First-principles data

Pt5NiCu6 (space group Immm) | WC | density of states N(E) averaged over approximately EF ± 0.4 eV 1.216 states/eV per atom
Lu2GeSiO7 (space group Cm, No. 8), neutral Lu vacancy defect, 33-atom host supercell | DFT (r2SCAN) (remark: doubtful) | average outward displacement of the defect's nearest neighbors 0.443 Å | maximum displacement of a host atom from its unrelaxed position 0.875 Å
ZnMoO4 (space group P2/c), (001) surface, 9.7 Å film | DFT (LDA) | IP 8.09 eV
Pd-Au compound Pd5Au (space group Cmmm, No. 65), (100)-oriented surface, 7.8 Å thin film | hybrid DFT (HSE06) (remark: doubtful: it includes the strain energy of another functional's geometry) | surface energy σ 1.44 J/m2
barium thallium antimonide BaTlSb (space group P63mc, No. 186), (10-10)-oriented surface, 4.2 Å thin film | DFT-PBEsol | surface energy σ 0.66 J/m2
Li2HPS4 (space group P1) | DFT-PBEsol | cell volume per atom 18.1 Å³/atom
Pd6ZnIn5 (space group C2/m), (010) surface, 6.8 Å film | HISS (remark: doubtful: the k-mesh, or the interpolation on it, may be too coarse) | density of states N(E) averaged over approximately EF ± 0.2 eV 0.300 states/eV per atom
SnGe4Te5 (space group Cm), (010) surface, 6.3 Å film | DFT-PBEsol | calculated lowest direct bandgap 0.399 eV
HgZn2SSe2 (space group I-4m2, No. 119), neutral Hg-on-Se antisite, 30-site supercell, all Δμ = 0 relative to the elemental phases | DFT (r2SCAN) | defect formation energy 2.40 eV
V2WMoTe8 (space group P3m1) | r2SCAN+rVV10 | lattice parameter along the a axis 3.571 Å | unit cell dimension c 28.16 Å
scandium aluminum niobium oxide Sc2AlNbO7 (space group Cm, No. 8), (010)-oriented surface, 4.4 Å thin film | vdW-DF3-opt1 (remark: doubtful: it includes the strain energy of another functional's geometry) | surface energy σ 1.49 J/m2
Mg-Al-Sn compound Mg14AlSn (space group Amm2, No. 38), neutral Ar interstitial, 32-atom host supercell | r2SCAN-L | density of states N(E) averaged over approximately EF ± 0.4 eV 0.382 states/eV per atom
Fe2NiGa (space group I4/mmm), Hg substituting for Ga, 1 in 9 | PET-OMat-S (machine-learned potential) | energy of substitution 1.99 eV
calcium iron cobalt carbide CaFeCoC2 (space group I-4m2, No. 119), substitutional Sr on the Ca site, sublattice concentration 1/5 | DFT (r2SCAN) | energy of substitution 0.28 eV
Hf4C3Sb (space group P63/mmc, No. 194) | DFT (r2SCAN) (remark: doubtful) | density of states N(E) averaged over approximately EF ± 0.4 eV 0.326 states/eV per atom
zirconium titanium chromium nitride Zr2Ti2CrN5 (space group R3m, No. 160), neutral Zr-on-Cr antisite, 40-atom host supercell | DFT (r2SCAN) | density of states N(E) averaged over approximately EF ± 0.4 eV 0.322 states/eV per atom | spin polarization near the Fermi level -4.46 % | maximum local spin moment 2.410 Bohr magnetons